Computed values

| Crystal | Space group | Case | Functional | Third-order anharmonic force in classically sampled thermal configurations as a percent of the harmonic force | Percent of heat-carrying phonon scattering due to four-phonon processes | Tunnelling contribution as a percentage of thermal conductivity |
|---|---|---|---|---|---|---|
| Sm2OS2 | P2_1/c | temperature: 300 K | r²SCAN | 16 | 4 | 6 |